H-covered Ge(110), reaction SiH4(g) + H* → SiH3* + H2(g) (exchange with a surface group; the molecule's Si atom gives one of its own H atoms to the leaving group, and takes the surface's) at a surface Ge atom, 1.36 nm² cell
functional: RPBE//r²SCAN+rVV10
remark: not checked against measurements; a lower path may exist
activation barrier (from the adsorbed state): 2.26 eV
transition-state energy (relative to the separated reactants): 2.33 eV
reverse barrier (from the adsorbed products): 2.26 eV
overall barrier (largest rise from any state to a later one, desorption included): 2.33 eV

SiO2 (amorphous, dried, strained exposed Si, 1.4 free OH/nm²), reaction SiHCl3 → SiHCl2* + Cl* (opening one of the surface's Si-O bonds), 1.45 nm² cell
functional: optB88-vdW//r²SCAN+rVV10
remark: r2SCAN+rVV10 missed its lab check on barriers; one patch of a glass that a learned potential made; the slab has a lower form
activation barrier (from the adsorbed state): 0.44 eV
transition-state energy (relative to the separated reactants): -0.29 eV

2×1-reconstructed Si(001), otherwise Cl-terminated, reaction Si2H6(g) → SiH3* + SiH3* (dissociative adsorption) at the two atoms of one dimer (bare Si and bare Si), 2.36 nm² cell
functional: HSE06-D3(BJ)//r²SCAN+rVV10
remark: r2SCAN+rVV10 missed its lab check on barriers
activation barrier (from the adsorbed state): 0.40 eV
transition-state energy (relative to the separated reactants): -0.44 eV
reverse barrier: 2.44 eV
overall barrier (largest rise from any state to a later one): 0.40 eV

β-Si3N4(0001) with surface group densities of 6.0 nm⁻² (OH) and 6.0 nm⁻² (NH), reaction aniline → NHPh* + H* (by N-H scission, opening one of the surface's Si-N bonds), 1.50 nm² cell
functional: r²SCAN+rVV10
remark: this method missed its lab check on barriers; the slab has a lower form
activation barrier (from the adsorbed state): 2.80 eV
transition-state energy (relative to the separated reactants): 2.03 eV